Crystal & System & Method & Remark & Result \\
\hline
formation of SiH2CH3* and H* from SiH3CH3* on the Ni/Si-terminated NiSi(111) slab with Cl preadsorbed at an areal density of 6.9 nm⁻² & simulation cell of 1.16 nm² in the surface plane & rev-vdW-DF2 & this method missed its lab check on clean surfaces' barriers; the saddle has no imaginary mode on a rigid slab; the surface itself rearranges; it binds differently on the clean surface & transition-state energy relative to that on the clean surface, both referenced to the gas phase 0.14 eV \\
GaAs & W interstitial defect, charge +1, spin 1/2, about C3v symmetry, nucleus: As with 4 Ga at 2.48 to 2.59 Å and 1 W at 2.78 Å, 2.78 Å from the atom with the most spin, mean of 3 alike & HSE & the isotropic part lacks core polarization; in a test radical the isotropic part was over 25% off the all-electron value & ⁷⁵As hyperfine principal component A_1 (ordered by increasing magnitude) -11.9 MHz; intermediate-magnitude principal value of the ⁷⁵As hyperfine tensor -20.2 MHz; ⁷⁵As A-tensor principal value A_3 (ordered by increasing magnitude) 46.4 MHz \\